Simulation summary

When a neutral Si vacancy in Ti3SiC2 [P63/mmc] (removed Si referred to the pure element) is calculated with RPBE on rescaled r2SCAN geometries (remark: not checked against measurements), the defect formation enthalpy ΔHf is 1.91 eV.